Simulation summary

Pr2S2Te (I4/mmm)
functional: PBEsol
magnetic moment per atom: 0.80 μ_B/atom

FeCo5Pd2 (P3m1), (11-20) surface, 3.8 Å film
functional: HSE12
remark: doubtful: the cells may be in different spin or electronic states, so their differences needn't come from the stated change
magnetic moment per atom: 1.79 μ_B/atom

alpha-manganese dioxide (110), 20.6-Å-thick slab
functional: HISS
remark: not the ground state
magnetic moment per atom: 1.00 μ_B/atom

Ti2Ni (I4/mmm), (001) surface, 14.4 Å film
functional: r2SCAN+rVV10
magnetic moment per atom: 0.54 μ_B/atom

SmRu2Si2 (I4/mmm)
functional: PBEsol
magnetic moment per atom: 1.15 μ_B/atom

ScMn2Ga4 (I4/mmm)
functional: SOGGA
magnetic moment per atom: 0.59 μ_B/atom

CaCoTeO5 (010) (C2/c), 9.2-Å-thick slab
functional: PBEsol
magnetic moment per atom: 0.38 μ_B/atom

Na2MnH6 (Fm-3m)
functional: r²SCAN
magnetic moment per atom: 0.33 μ_B/atom

CoPd2Ni5 (001) (Immm), 7.5-Å-thick slab
functional: PBEsol
magnetic moment per atom: 0.72 μ_B/atom

CrNiP (001) (Pnma), 6.7-Å-thick slab
functional: optPBE-vdW
remark: not the ground state
magnetic moment per atom: 0.66 μ_B/atom

Li2NiO2 (P-3m1), (0001) surface, 14.8 Å film
functional: PBEsol+U
magnetic moment per atom: 0.40 μ_B/atom

MnRhCoZn (110) (F-43m), 8.2-Å-thick slab
functional: r²SCAN
magnetic moment per atom: 1.50 μ_B/atom

Co2PtAl3, (110) film, about 8 Å thick (on the ordered crystal's own axes), with Ga for the outermost Al
functional: HSE06
magnetic moment per atom: 0.41 μ_B/atom

Sm2Ti2O5S2 (I4/mmm)
functional: HSE06
magnetic moment per atom: 0.91 μ_B/atom

Ni5Si (Pmmn)
functional: PBEsol
magnetic moment per atom: 0.04 μ_B/atom

Mn2CoO6 (C2/m), two-dimensional (2D) nanosheet, thickness of 2 layers
functional: r2SCAN+D3(BJ)
remark: not the ground state
magnetic moment per atom: 0.78 μ_B/atom

PdNi5 (11-20) (P-6m2), 6.3-Å-thick slab
functional: PBEsol
magnetic moment per atom: 0.64 μ_B/atom

Fe3As (P63/mmc), (0001) surface, 6.3 Å film
functional: HSE06
magnetic moment per atom: 2.29 μ_B/atom

EuFe2Si2 (101) (I4/mmm), 10.9-Å-thick slab
functional: PBEsol
magnetic moment per atom: 1.66 μ_B/atom

Mn8Si (110) (I4/mmm), 10.4-Å-thick slab
functional: PBEsol
remark: doubtful
magnetic moment per atom: 0.14 μ_B/atom

PtNi2Cu3 (11-20) (P-6m2), 5.2-Å-thick slab
functional: r²SCAN
remark: doubtful
magnetic moment per atom: 0.19 μ_B/atom

Co4Cu (I4/m), (110) surface, 11.7 Å film
functional: HSE06
remark: doubtful: the cells may be in different spin or electronic states, so their differences needn't come from the stated change
magnetic moment per atom: 1.61 μ_B/atom

Ti3Au5 (P4/mmm)
functional: r²SCAN
magnetic moment per atom: 0.30 μ_B/atom

VAu3 (0001) (P63/mmc), 9.2-Å-thick slab
functional: MS1
remark: not the ground state
magnetic moment per atom: 0.74 μ_B/atom